Simulation summary

Within r²SCAN+rVV10, orthorhombic Ba₃GaS₄Br (#62) (at 300 K) is found to have a lattice thermal conductivity of 0.78 W m⁻¹ K⁻¹, an isotopically pure κ_ph of 0.78 W m⁻¹ K⁻¹, a phonon thermal conductivity for a grain size of 100 nm of 0.66 W m⁻¹ K⁻¹, a phonon thermal diffusivity D_ph of 0.56 mm²/s, a C_V of 1.39 MJ/(m³ K) and a heat-capacity-weighted anharmonic linewidth-to-frequency ratio in percent of 3.8.